tetragonal CsAlF$_4$ (I4/mcm) by r2SCAN shifted to the HSE06 gap => lowest photon energy with direct absorption coefficient α$_{dir}$ ≥ 1 μm⁻¹ 9.62 eV, calculated absorption onset energy minus bandgap 0.25 eV, lowest photon energy with direct absorption coefficient α$_{dir}$ ≥ 10 μm⁻¹ 10.68 eV, linear absorption coefficient (direct transitions, 589 nm) 0.00 per μm, ideal solar cell efficiency for a 0.5 μm thick absorber with direct absorption only 0.0 %
tetragonal Ca$_2$Rh$_3$IrGa$_4$ (P$\bar{4}$m2) by DFT-r2SCAN => 11 component of the elastic stiffness tensor in Voigt notation 166 GPa, 12 component of the elastic stiffness tensor in Voigt notation 80.6 GPa, 13 component of the elastic stiffness tensor in Voigt notation 103 GPa, 33 component of the elastic stiffness tensor in Voigt notation 158 GPa, 44 component of the elastic stiffness tensor in Voigt notation 30.9 GPa, 66 component of the elastic stiffness tensor in Voigt notation 36.5 GPa